{"formula": "near-interfacial V_O defect containing 2 added F atoms, a-HfO2 on a-InGaZn4O7", "case": "0.9 Å deep in a-InGaZn4O7, measured from interface 2", "xc": "HISS", "remark": "one site in one model; a nearby site is lower; a lower state of another sort isn't counted; a lower structure may be missing; not checked against measurements", "passivation reaction energy referenced to F2 molecules, with the Fermi level at mid-gap of amorphous InGaZn4O7 (negative = exothermic) [eV]": -7.52, "ΔE for passivation by 2 HF with H2 released, negative if exothermic, EF at mid-gap of a-InGaZn4O7 [eV]": -1.44}
{"formula": "C on O's site with added F near the interface of amorphous SiO2 on amorphous InGaZnO4 (model 2)", "case": "6.6 Å into the amorphous InGaZnO4 from interface 1", "xc": "r²SCAN", "remark": "one site in one model; includes a wider rearrangement of the stack; an unsure charge correction; not checked against measurements", "passivation reaction energy referenced to F2 molecules, with the Fermi level at mid-gap of amorphous InGaZnO4 (negative = exothermic) [eV]": -2.45, "energy change on passivation from HF, evolving 1/2 H2, with the Fermi level at midgap of amorphous InGaZnO4 (exothermic < 0) [eV]": 0.37}